{"formula": "ZnInGaO4", "sg": "R3m", "case": "Er on Ga's site", "xc": "HSE06", "shortest Er–O bond length, q = 0 [Å]": 2.10, "displacement of Er from the lattice site in charge state 0 [Å]": 0.05}
{"formula": "ordered Hf0.5Zr0.5O2", "sg": "Cmmm", "case": "Er_Hf defect", "xc": "DD-RSH-CAM", "shortest Er–O bond length, q = +1 [Å]": 2.10, "displacement of Er from the lattice site in charge state +1 [Å]": 0.39, "shortest Er–O bond length, q = 0 [Å]": 2.17, "displacement of Er from the lattice site in charge state 0 [Å]": 0.15, "shortest Er–O bond length, q = -1 [Å]": 2.22, "displacement of Er from the lattice site in charge state -1 [Å]": 0.01}